gas-phase reaction Si(CH3)3(OCH3) + HOSiH2OSiH2OH → Si(CH3)3(OSiH2OSiH2OH) + CH3OH, second reactant: a molecular model of a pair of neighbouring silanols; surface modeled: silica / ωB97X-D3(BJ) / Mayer bond order of the new H-O bond in the second product: 0.98
gas-phase reaction Al(N(CH3)2)2Cp → Al(N(CH3)2)Cp + N(CH3)2 / r2SCAN+rVV10//PBE0-D3(BJ) (remark: not checked against measurements) / heat of reaction, ΔH, at 298 K: 323.3 kJ/mol
amorphous In-Ga-Zn oxide (In:Ga:Zn = 1:1:4), O atom (bonded to 1 Ga and 3 Zn; 3.43 Å from the defect) at an O vacancy (charge 0; the missing O was bonded to 1 In, 1 Ga and 2 Zn; nearest metals Ga at 1.6 Å, Zn at 1.7 Å, In at 2.4 Å, Zn at 2.6 Å and Zn at 3.3 Å) / DFT (r2SCAN) (remark: not checked against measurements; a learned potential made the glass; with the core hole its sign may differ) / O 1s binding energy shift in the initial-state approximation, relative to the O mean in the pristine film: 0.36 eV / initial-state chemical shift of the O 1s XPS binding energy from the same atom's defect-free value: -0.17 eV
amorphous HfO2 with 6.7 OH per nm², reaction O-[C4H12NSi]* + HfCp(NMe2)3 → O-Hf(C5H5)(NMe2)2* + [C4H12NSi]NMe2 (HfCp(NMe2)3 = (cyclopentadienyl)tris(dimethylamido)hafnium) at a full inhibitor layer of bis(dimethylamino)dimethylsilane (bound by SiMe2(NMe2)2 + H* → SiC4H12N* + C2H7N; 1.7 per nm²), less one molecule per cell,, 1.19 nm² cell / optB88-vdW//r2SCAN+rVV10 (remark: not checked against measurements; one patch of a glass that a learned potential made) / reaction energy with the products still adsorbed, referenced to the separated reactants: -1.45 eV / ΔEr for non-interacting reactants going to non-interacting products: 0.03 eV